Calculated properties

- bare Cu(111), reaction Ru(EtCp)2 → C14H17Ru* + H* (by C-H scission; Ru(EtCp)2 = bis(ethylcyclopentadienyl)ruthenium) at a full inhibitor layer of butylphosphonic acid (bound by BuPO3H2 → PC4H10O3* + ½ H2; 5.4 per nm²), less one molecule per cell,, 1.48 nm² cell, gas at 10 Pa: transition-state theory on r²SCAN+rVV10 (remark: not checked against measurements; an unconfirmed saddle; assumes that the H is carried off; the inhibitors move aside, over an unknown barrier; the reference layer relaxed to a lower form; with estimated vibrations) common logarithm of the net per-site reaction rate in s⁻¹ at 150 °C, competition from other reactions ignored -24.6, common logarithm of the net per-site reaction rate in s⁻¹ at 250 °C, competition from other reactions ignored -20.0, common logarithm of the net per-site reaction rate in s⁻¹ at 350 °C, competition from other reactions ignored -16.9
- the gas-phase ion-pair formation e⁻ + PH2(NCO) → PH(NCO)⁺ + H⁻ + e⁻: PBE0-D3(BJ)//ωB97X-D3(BJ) (remark: not checked against measurements) thermochemical threshold at 0 K 11.19 eV
- InGaZnO4 (amorphous), O atom (neighbours Ga at 1.85 Å (which has 4 O), Ga at 1.89 Å (4 O), In at 2.03 Å (4 O); 2.65 Å from the defect) at an O vacancy (charge +1; the missing O was bonded to 1 In and 2 Ga; nearest metals Ga at 2.2 Å, In at 2.3 Å, Ga at 2.9 Å, In at 2.9 Å and Zn at 3.6 Å): r2SCAN (remark: not checked against measurements; a learned potential made the glass; this form is never the stable one in HSE06) ¹⁷O isotropic hyperfine coupling constant -83.0 MHz, ¹⁷O hyperfine principal value (smallest in magnitude) -73.0 MHz, oxygen-17 principal hyperfine parameter A of intermediate magnitude -73.0 MHz, largest-magnitude principal value of the ¹⁷O hyperfine tensor -104 MHz
- pristine TiN(100) against an amorphous SiO2 surface carrying 4.1 OH groups per nm², initial uptake of RuO4 after the inhibitor thiophene (100 Pa; a full layer wherever it stays), p_precursor = 10 Pa: transition-state theory on r²SCAN+rVV10 (no better than guessing on published processes) (remark: this method missed its lab check on sticking probabilities; first steps on ideal surfaces, not a film's selectivity; one patch of a glass that a learned potential made; the limits are for a further step that takes 1 s or no time; the slab has a lower form; this approach missed its lab check on selectivity) lower limit of lg(r_TiN(100)/r_SiO2) at 150 °C 11.3, lower limit of lg(r_TiN(100)/r_SiO2) at 250 °C 10.0, lower limit of lg(r_TiN(100)/r_SiO2) at 350 °C 9.1, upper bound of the log10 uptake-rate ratio of TiN(100) to SiO2 at 150 °C 23.4, upper bound of the log10 uptake-rate ratio of TiN(100) to SiO2 at 250 °C 22.0, upper bound of the log10 uptake-rate ratio of TiN(100) to SiO2 at 350 °C 21.1
- gas-phase ion-pair formation e⁻ + AlMe(OiPr) → Al(OiPr)⁺ + CH3⁻ + e⁻: r²SCAN-D4//ωB97X-D3(BJ) (remark: not checked against measurements) thermochemical threshold at 0 K 9.92 eV
- aqueous [La(C6H4O2)(H2O)6]⁺, dodecahedral, singlet, ligand bound by 2 phenolic O; ligand, in any protonation state: catecholate: B3LYP-D4/C-PCM with 12 explicit outer waters mean bond length from La to the ligand's phenolic O 2.484 Å, La–water bond distance (avg.) 2.687 angstrom, number of hydrogen bonds donated to outer-sphere water molecules 11, nHB accepted from outer-shell waters 8
- otherwise H-passivated Si(001)-(2×1) surface, band of the rock of GeH3 bonded to Ge (2 modes per cell) at the reacting site after the step GeH4(g) → GeH3* + H* (at the two atoms of one dimer (bare Ge and bare Ge)), lateral cell size 2.4 nm²: PBEsol (remark: not checked against measurements; the product may have lower forms) infrared intensity per cell for polarization perpendicular to the surface 1.2 km/mol
- clean TiN(100), butanal adsorbed, cell footprint 1.16 nm², gas pressure set to 10 Pa: transition-state theory on rev-vdW-DF2//r²SCAN+rVV10 (remark: not checked against measurements) log10 of the fractional coverage of physisorbed or chemisorbed intact molecules in equilibrium with the gas at 250 °C, not counting reactions -3.3
- isolated neutral C–Mn atom pair, lowest-lying electronic state obtained: scalar-relativistic r²SCAN energy difference ΔE between the second-lowest and lowest electronic configurations found at a separation of 0.4 Å 0.98 eV, energy difference ΔE between the second-lowest and lowest electronic configurations found at a separation of 0.45 Å 0.99 eV, energy difference ΔE between the second-lowest and lowest electronic configurations found at a separation of 0.7 Å 0.41 eV, energy difference ΔE between the second-lowest and lowest electronic configurations found at a separation of 0.8 Å 0.44 eV, energy difference ΔE between the second-lowest and lowest electronic configurations found at a separation of 0.9 Å 0.20 eV, energy difference ΔE between the second-lowest and lowest electronic configurations found at a separation of 1 Å 0.60 eV
- TiN(111)/Hf0.5Zr0.5O2 (orthorhombic)/TiN(111) + 5.6 O/nm², N atom (bonded to 5 Ti at 1.98 to 2.29 Å; 1.9 Å from the defect's centre; 0.7 Å into the electrode from the electrode's outer plane that the polarization points towards) at interstitial H (2.6 Å into the electrode from the electrode's outer plane that the polarization points towards) in a stack: LAK ΔSCF on r²SCAN geometries (remark: atoms' shifts narrowly missed their lab check; one small model of the interface; the oxide has a head-to-head domain wall) change in the same atom's N 1s binding energy on introducing the defect -0.50 eV
- anatase TiO2(001) surface hydroxylated with 4.7 singly coordinated (terminal) OH per nm², reaction O-H* + ZnEt2 → O-ZnEt* + C2H6 (first ligand exchange), 1.28 nm² slab cell: r²SCAN+rVV10 (remark: not checked against measurements) adsorption energy before reaction, E(adsorbed) − E(separated) -0.73 eV, reaction energy from separated reactants to separated products -1.85 eV, reaction energy ΔE, separated reactants → adsorbed products (before desorption) -2.11 eV, energy required to desorb the gaseous product 0.26 eV
- acid hydrolysis of the Si–C bond in Si(CH2SiH3)2F-CH2SiH3 (a cluster model of SiC or SiCO) by H3O⁺ in aqueous solution, with 3 extra water molecules treated explicitly, 1 mol L⁻¹ etchant, direct pathway involving no adduct: ωB97M-V/SMD//B3LYP-D4 (remark: this method missed its lab check; probably too high, as the hydronium must stay beside the bond) gas-phase electronic contribution to ΔG‡ at 25 °C 76.8 kJ/mol, solvation contribution to the Gibbs free energy of activation (implicit solvent, 25 °C) 36.3 kJ/mol, ZPE contribution to ΔG‡ at 25 °C 0.7 kJ/mol, thermal contribution to the activation enthalpy (excluding zero-point energy) at 25 °C -1.8 kJ/mol, entropy term (-TΔS) of the free energy barrier at 25 °C 58.9 kJ/mol
- a free-standing (100) film of 8 cation layers cut from tetragonal (P42/nmc) HfO2, indexed on a 3.6 × 3.6 × 5.2 Å cell, with 3 × (O replaced by 2 F) on each face per 37 Å² cell: LDA on r²SCAN+rVV10 geometries (remark: not checked against measurements) parent-crystal ΔE vs. bulk monoclinic (P21/c) 114.6 meV per cation
- unimolecular decomposition NbOBr⁻ → O⁻ + NbBr in vacuum: ωB97M-V//ωB97X-D3(BJ) (remark: not checked against measurements) dissociation energy D_0 7.63 eV
- trigonal SiO2 [P3121, trigonal], α-quartz phase, strained along the (11-20) normal, zero transverse strain: r2SCAN longitudinal stiffness coefficient in the linear elastic regime 85.0 GPa
- trivalent silicon defect bonded to two Si atoms and one O atom near the interface of La-doped HfO2/SiO2 on Si(001), 0.5 Å into the Si from interface 1, the upper (001) face of Si against SiO2, Fermi level at the VBM of Si, against H2 molecules: HSE06 (remark: one site in one model; not checked against measurements) defect formation energy with the hydrogen-passivated site as the starting structure, charge +1 1.16 eV, defect formation energy with the hydrogen-passivated site as the starting structure, charge 0 1.37 eV, defect formation energy with the hydrogen-passivated site as the starting structure, charge -1 2.49 eV
- a-InGaZnO (In:Ga:Zn = 1:2:1), In atom (bonded to 6 O at 2.06 to 2.50 Å), quenched sample no. 4, free of defects: r2SCAN (remark: such values missed their lab check, which had only other elements; a learned potential made the glass) indium-115 quadrupolar coupling C_Q 227 MHz, asymmetry parameter η of the electric field gradient tensor 0.85
- amorphous indium-gallium oxide (1:1 In:Ga), O atom (bonded to 1 In and 2 Ga; 2.91 Å from the defect) at an O vacancy holding one H (charge -1; as H on metal; the missing O was bonded to 2 In and 1 Ga; nearest metals In at 1.8 Å, In at 2.1 Å, Ga at 2.1 Å, In at 3.7 Å and Ga at 3.7 Å): LAK on r²SCAN geometries (remark: such values missed their lab check; a learned potential made the glass; metals trap two of the electrons, and in HSE06 such forms are almost never as stable as charge +1) ¹⁷O NMR quadrupolar coupling parameter C_Q 3.98 MHz
- a-InGaZnO (In:Ga:Zn = 4:2:3), Zn atom (bonded to 4 O at 1.92 to 2.06 Å), quenched sample no. 5, free of defects: r2SCAN (remark: such values missed their lab check; a learned potential made the glass) ⁶⁷Zn quadrupole coupling C_Q (eQV_zz/h) 20.8 MHz, asymmetry parameter η of the electric field gradient tensor 0.75
- oxygen vacancy (V_O) in amorphous indium gallium oxide with In:Ga = 1:5, averaged over 16 O sites, each coordinated by 3 Ga: HSE06 (remark: a learned potential made the glass; not checked against measurements; the RPA puts such levels lower in energy) Ec − E(+2/0), both charge states taken after any downhill hop -0.04 eV, EC − ε(+2/0), both charge states at one site 0.26 eV
- [Au(C2H3N3)(H2O)3]³⁺ dissolved in water, square planar, singlet, ligand bound by 1 ring N, protonated at ring N; ligand, in any protonation state: 1,2,4-triazole: B3LYP-D4/C-PCM with no outer waters maximum harmonic vibrational wavenumber 3693 cm⁻¹
- bare monoclinic WO3(001), ordered monolayer of the carboxylic acid C13H26O2 (R-COOH → RCOO* + H*, R = dodecyl, H* on a surface anion), 3.69 molecules per nm², 2 per cell: rev-vdW-DF2 (remark: this kind of calculation missed its lab check; protons moved, so the layer isn't quite the equation's product) monolayer thickness (top atom of the uncoated surface to top atom of the molecules, excluding H) 11.0 angstrom
- SnO2 (P42/mnm) with Zr on 4.17% of the Sn sites (1.1×10²¹ cm⁻³), periodic array of neutral dopants, at the undoped r2SCAN lattice, no spin-orbit coupling: LAK on r²SCAN geometries (remark: not checked against measurements) VBM shift upon doping, with host-core alignment -0.003 eV, unfolded spectral weight of the valence band maximum 100 %, Zr contribution to the valence band maximum 0.0 %, shift of the conduction band minimum on doping, referenced to the host atomic cores 0.178 eV, retained spectral weight at the conduction band minimum (CBM) 94 %, Zr share of the CB edge 0.6 %
- freestanding 6-cation-layer (-201) slab cleaved from bulk C2/m β-Ga2O3, indexed with a = 12.2 Å, b = 3.0 Å, c = 5.8 Å, (2×1) slab, each surface with 1 adsorbed NH3 per 45 Å²: r²SCAN+rVV10 (remark: not checked against measurements; sensitive to the arrangement of H) mean bond distance of OH bridging 3 cations on the side with the lower vacuum level 2.07 angstrom, atoms-in-molecules (AIM) charge averaged over OH species bonded to 3 cations on the face with the lower-lying vacuum level -0.66 e
- gas-phase reaction Zr(OMe)4(NH2Me) → Zr(OMe)4 + MeNH2: a collision-limit estimate on ωB97M(2)//PBE0-D3(BJ) (remark: not checked against measurements) log10 k∞ (s⁻¹), upper bound, 200 °C 10.2, log10 k∞ (s⁻¹), upper bound, 300 °C 11.4, log10 k∞ (s⁻¹), upper bound, 400 °C 12.2
- tetragonal (P42/nmc) HfO2 with Ti on 6.25% of the cation sites, clamped to the polar phase's (001) plane at -1% biaxial strain, in its own lowest orientation, one quasi-random Hf30Ti2O64 cell: r²SCAN+rVV10 (remark: the tetragonal cell is distorted, and is tetragonal only on average) volume per cation site 32.67 Å³, (σxx + σyy)/2 with z along the plane normal, tensile positive -5.0 GPa
- fluorinated bixbyite In2O3 (111) surface, 3.4 bridging fluorine atoms per nm², after replacing 2.3 O per nm² by 2 F each, removal of one surface atom as InF3(g), lateral cell area of 1.78 nm²: RPBE//r²SCAN+rVV10 (remark: not checked against measurements; a rebuilt layer, which a real surface needn't reach; an upper bound) E_removal (easiest site found, any ligands from the surface) 3.31 eV
- orthorhombic NiSi [Pnma, orthorhombic], point defect Sn_Ni: r2SCAN relaxation volume in a 192-site supercell 17.1 Å³, separation between the defect atom and its nearest Si neighbour 2.55 angstrom, Bader charge of the Sn defect atom 0.35 e
- e + SO2Cl2 → Cl + SO2Cl+ + 2e (dissociative ionization, gas phase): PBE0-D3(BJ)//ωB97X-D3(BJ) (remark: not checked against measurements) thermochemical threshold at 0 K 12.56 eV
- ZrO2 in the polar orthorhombic (Pca2₁) phase with anion-site N (3.12%) and compensating vacancies on 1.56% of the O sites, shift-across path via Pbcm (O crosses the cation planes), homogeneous reversal, Zr32O61N2 cell, zero stress: PBEsol (remark: not checked against measurements) polarisation switching barrier 147.6 meV per formula unit, relative energy of the reversed state (initial state = 0, dopants not redistributed) 16.8 meV per formula unit, half of the polarisation reversal 2P_s along the c-axis 66.3 μC/cm²
- cleavage of the Si–Si bond in the Si cluster model SiH(SiH3)2-SiH3 by aqueous F⁻, plus 3 explicit H2O, etchant conc. 1 M, proceeding directly with no adduct on a path other than the lowest found: ωB97M-V/SMD//B3LYP-D4 (remark: this method missed its lab check) free energy of activation ΔG_act (25 °C, max. rise from reactants or any prior minimum) 117.1 kJ/mol
- gaseous SrCp, name: (cyclopentadienyl)strontium: ωB97M-V//ωB97X-D3(BJ) Sr 5s contribution to the orbital from which the electron is removed in vertical ionisation 90 %, hole-orbital weight outside the occupied free-atom shells (vertical ionization) 7 %, r_rms of the orbital vacated on vertical ionisation 2.5 angstrom